DFT results

compound; space group; system; method; remark; result
(101) surface of α-cristobalite SiO2 bearing 2.4 trimethylsiloxy and 2.4 OH groups per square nanometer; -; "O atom (in a molecule with no bond to the surface; bonded to H and C; donating an H bond to O) of intact adsorbed tBuCOOH, surface coverage 0.61 nm⁻²"; r2SCAN+rVV10; "one of several forms of this termination; at best metastable, as a reacted form is lower"; "oxygen–hydrogen bond length 0.98 Å; oxygen–carbon bond length 1.34 Å; H-to-acceptor separation in the H bond donated to oxygen 1.82 Å; vertical offset Δz from the highest non-H atom of the pre-adsorption surface -0.6 Å"
AlN(10-10) passivated with one NH2 group on every outermost Al and one H atom on every outermost N; -; "band of the C-C stretch of CH3 bonded to C (mixed with the rock of CH3 bonded to C; the higher in wavenumber of 2 such; 2 modes per cell) at the reacting site after the step N-H* + Hf(NEtMe)4 → N-Hf(NEtMe)3* + HNEtMe, slab model with a cell area of 0.9 nm²"; DFT (PBEsol); the product may have lower forms; average length of the stretching bonds 1.527 Å
4H-SiC(000-1):H (1 H per top C); -; etch step (*Si)3CH + H(g) → (*Si)2CH2 + *Si• (H• breaking the C-Si back bond, from the C side), lateral cell size: 0.98 nm²; rev-vdW-DF2//r2SCAN+rVV10; "not checked against measurements; on the hexagonally stacked one of this polytype's two terraces"; "ΔE_ads prior to reaction (< 0 when bound) -0.09 eV; reaction energy ΔE_r (product relative to isolated reactants) 0.22 eV"
amorphous In-Ga-Zn oxide (In:Ga:Zn = 1:3:2); -; "Ga atom (with a share of the trapped electrons; neighbours O at 1.88, 1.95 and 1.98 Å; nearest metal Ga at 2.52 Å; 1.64 Å from the defect) at an O vacancy holding one H (charge -1; as H on metal; the missing O was bonded to 2 Ga and 1 Zn; nearest metals Ga at 1.5 Å, Ga at 1.6 Å, Zn at 2.0 Å, Ga at 3.5 Å and Zn at 3.5 Å)"; HSE06 on r2SCAN geometries; "such values missed their lab check; a learned potential made the glass; metals trap two of the electrons, and in HSE06 such forms are almost never as stable as charge +1"; "⁷¹Ga quadrupole coupling C_Q (eQV_zz/h) -28.6 MHz; EFG asymmetry parameter η 0.61"
PtAl2; Fm-3m; dissolved Fe, rich limits set by the pure elements or spontaneous vacancies, ignoring other compounds; DFT (r2SCAN); this method missed its lab check; "Pt-rich equilibrium activation enthalpy of diffusion via V_Al, with its most stable site as the zero of energy 2.03 eV; activation energy for Al-vacancy-mediated diffusion at equilibrium under Al-rich conditions, referenced to the most stable site 4.87 eV"
rutile germanium dioxide; No. 136; Ga_Ge–Ga_Ge, lowest-energy configuration for each charge state; HSEsol; "the pair may not be bound; not checked against measurements"; "lowest eigenvalue of the elastic dipole tensor in charge state -2, with the Fermi level at the VBM (positive for lattice expansion) 10.5 eV; intermediate principal component of the defect elastic dipole in charge state -2, Fermi energy at the valence-band maximum, positive for a defect that expands the host 11.1 eV; highest principal component of the elastic dipole tensor, P_max (charge state -2, Fermi level at the valence band maximum, positive for expansion of the host) 12.9 eV"
titanium; No. 194; S trapped at a vacancy, vacancy creation plus S insertion beside 10 Ti, H2S dissociating to supply S and give off H2; DFT (r2SCAN); not checked against measurements; "solution energy without ZPE correction -0.99 eV; ZPE-corrected solution energy -1.08 eV"
Cl2 on Ge(100)-(2×1) where every dimer carries one OH on one atom and one H on the other, the OH always on the same side of the row; -; coverage 0.78 per nm², reacted: split into Cl (on Ge) and Cl (unbound), 1 Cl-Cl bond opened; RPBE-D3//r2SCAN+rVV10; "not checked against measurements; other products may be lower"; adsorption energy of the reacted state relative to the gas-phase molecule (negative if exothermic) -2.99 eV
initially unpassivated iridium (100) surface with oxygen adsorbed to an areal density of 3.4 atoms/nm²; -; in-plane supercell area: 1.18 nm2; r2SCAN+rVV10; -; "mean net atomic charge (Bader) of added O with 2 Ir neighbours -0.77 e; average O–Ir bond length of added O bonded to 2 Ir 1.905 Å"
breaking of the Si-Ge bond in a cluster model of SiGe, SiH2(GeH3)-GeH3, on reaction with F⁻ in the aqueous phase; -; 1 extra explicit H2O, 1 M etchant, associative mechanism; ωB97M-V/SMD//B3LYP-D4; "this method missed its lab check; no saddle was found, so a constrained structure stands in for it; with so few waters the separated reactants lie too high, so the etchant seems too reactive"; "second-step (Si–Ge bond scission) transition-state electronic energy relative to the reactants at infinite separation -8.0 kJ/mol; electronic energy of TS3 (Si–O bond formation) relative to separated reactants -6.2 kJ/mol"
acetic acid adsorbed on hydroxylated monoclinic ZrO2(-111), with 2.3 terminal OH, 2.3 bridging OH and 2.3 H2O per nm²; -; coverage 0.75 per nm², reacted: split into C2H3O2 (on Zr) and H (on O), 1 O-H bond opened; ωB97M-V//r2SCAN+rVV10; "not checked against measurements; other products may be lower"; adsorption energy of the reacted state relative to the gas-phase molecule (negative if exothermic) -1.78 eV
HfO2-on-SiO2 dielectric stack on the (001) surface of silicon; -; "O atom (bonded to 3 Hf at 2.04 to 2.16 Å; 2.2 Å from the defect's centre; 4.5 Å into the amorphous HfO2 from the SiO2/HfO2 interface nearest the channel's lower face) at an O vacancy (charge 0; 4.5 Å into the amorphous HfO2 from the SiO2/HfO2 interface nearest the channel's upper face) in a stack"; r2SCAN ΔSCF on HSE06 geometries; "atoms' shifts narrowly missed their lab check; one small model of the interface; without the defect, a final state kept from drawing electrons into an empty level; a final state kept from drawing electrons into an empty level"; XPS binding-energy shift of O 1s from the same atom's defect-free value -0.10 eV